At the r²SCAN on r²SCAN+rVV10 geometries level, an O atom (bonded to O and 2 Hf of the surface) of adsorbed atomic O on amorphous HfO2 with 6.7 F per nm² (coverage 0.84 per nm²) (remark: one small patch, and a learned potential made the glass; the surface is metastable, as it has a lower form; a bond of the surface opens) shows a Bader charge of O (ground state) of -0.66 e.